First-principles data

## Hf<sub>6</sub>MnVN<sub>2</sub> (space group Amm2)
r²SCAN results
formation energy: -0.81 eV per atom

## MgAs<sub>2</sub> (space group Cmce)
r²SCAN results
formation energy: -0.39 eV per atom

## LaTl<sub>2</sub>BiSe<sub>4</sub> (space group P2/m)
LDA results
remark: doubtful: it includes the strain energy of another functional's geometry
formation energy: -0.84 eV per atom

## BeZnS2 (space group Cm)
PET-OMat-S (machine-learned potential) results
formation energy: -0.92 eV per atom

## BaSrScTiO6 (space group F-43m)
MACE-MPA-0 (machine-learned potential) results
formation energy: -3.11 eV per atom

## Ti<sub>3</sub>AlN (space group Cmcm)
HSE results
formation energy: -1.08 eV per atom

## Pd<sub>3</sub>PtSe<sub>8</sub> (space group R-3)
GGA-PBEsol results
formation energy: -0.29 eV per atom

## Hf2PtS3Se3 (space group Cm)
rVV10 results
formation energy: -1.07 eV per atom

## Mn<sub>4</sub>AuC<sub>2</sub>As (space group P-6m2)
GGA-PBEsol results
formation energy: -0.10 eV per atom

## Fe<sub>2</sub>CuAl<sub>2</sub>Ga (space group I4/mmm)
GGA-PBEsol results
formation energy: -0.25 eV per atom

## Ga5Al3Se7S (space group P3m1)
r²SCAN+rVV10 results
remark: doubtful: it includes the strain energy of another functional's geometry
formation energy: -0.75 eV per atom

## Co2AgCu (space group P3m1)
SevenNet-l3i5 (machine-learned potential) results
formation energy: 0.18 eV per atom

## Sr<sub>2</sub>Ni<sub>2</sub>SnGe<sub>3</sub> (space group Cm)
r²SCAN results
formation energy: -0.53 eV per atom

## BaCuAlSi2 (space group I-4m2)
GGA-PBEsol results
formation energy: -0.35 eV per atom

## Hf2N2O (space group P21/m)
r²SCAN+rVV10 results
formation energy: -2.43 eV per atom

## K<sub>2</sub>LiAg<sub>3</sub>V<sub>2</sub>O<sub>8</sub> (space group P-4)
optB88-vdW results
remark: doubtful: it includes the strain energy of another functional's geometry
formation energy: -1.97 eV per atom

## TlMnSbI<sub>6</sub> (space group P312)
HSE results
formation energy: -0.72 eV per atom

## Hf2ZrS4Se2 (space group Cm), sheet, 1 layer
PET-OMat-S+D3(BJ) (machine-learned potential) results
formation energy: -1.48 eV per atom

## Au2Sn2Sb (space group Cmc21)
r²SCAN results
formation energy: -0.03 eV per atom

## Mg<sub>7</sub>In<sub>2</sub> (space group P-31m)
GAM results
formation energy: 0.00 eV per atom

## Zr<sub>3</sub>HfTi<sub>2</sub>Pd<sub>6</sub> (space group Cmmm)
GGA-PBEsol results
formation energy: -0.59 eV per atom

## TiHf<sub>2</sub>NbC<sub>4</sub> (space group R3m)
PET-OMAD-S (machine-learned potential) results
formation energy: -0.90 eV per atom

## Hf<sub>2</sub>Ti<sub>2</sub>NiPd (space group Pmn2<sub>1</sub>)
r²SCAN results
formation energy: -0.36 eV per atom

## CoPd<sub>2</sub>GeSb<sub>7</sub> (space group P1)
r²SCAN results
formation energy: -0.07 eV per atom

## ZrPtSSe<sub>3</sub> (space group Pm)
MS1 results
remark: doubtful: it includes the strain energy of another functional's geometry
formation energy: -0.86 eV per atom

## Na<sub>2</sub>TlPO<sub>4</sub> (space group I-42m)
MACE-MPA-0 (machine-learned potential) results
formation energy: -2.09 eV per atom

## Ca<sub>3</sub>Ir<sub>2</sub>Ge<sub>4</sub> (space group C2/m)
r²SCAN results
formation energy: -0.71 eV per atom

## CuHg2GaTe2S2 (space group C2)
GGA-PBEsol results
formation energy: -0.26 eV per atom

## YSc<sub>2</sub>Al (space group P4mm)
BEEF-vdW results
remark: doubtful: it includes the strain energy of another functional's geometry
formation energy: -0.19 eV per atom

## Zn<sub>3</sub>Hg<sub>2</sub>Se<sub>2</sub>Te<sub>3</sub> (space group Imm2)
MACE-MPA-0 (machine-learned potential) results
formation energy: -0.41 eV per atom

## FeCo<sub>5</sub>Pd<sub>2</sub> (space group P3m1)
HSE results
remark: doubtful: it includes the strain energy of another functional's geometry
formation energy: -0.04 eV per atom

## Fe<sub>6</sub>Cr<sub>2</sub>MoMn<sub>3</sub> (space group Immm)
GAM results
remark: doubtful: it includes the strain energy of another functional's geometry
formation energy: 0.32 eV per atom